Compound  Case  Method  Remark  Result
t-PbZr0.5Ti0.5O3(001) (space group P4mm) between TiC(001) electrodes in short circuit  16 cation planes thick, ending in (Zr,Ti)O2 below and PbO above, ordered alloy, rock-salt TiC strained to fit the film, abrupt single-domain model, polarized away from the top interface  r2SCAN+rVV10  not checked against measurements; the electrode is strained by up to 7.7%  ε_zz at the film center (relative to bulk at the same in-plane lattice) -1.1 %
short-circuited SrRuO3/PbTiO3/SrRuO3 (001) capacitor with a tetragonal P4mm film and RuO2-terminated electrodes  17 cation planes thick, ending in PbO, cubic perovskite SrRuO3 strained to fit the film, abrupt single-domain model, with Ca in place of all the outermost cations at its top interface, polarized toward the top interface  r2SCAN+rVV10  not checked against measurements  ε_zz at the film center (relative to bulk at the same in-plane lattice) -3.1 %; avg. out-of-plane polar cation–anion offset (bulk) 0.41 Å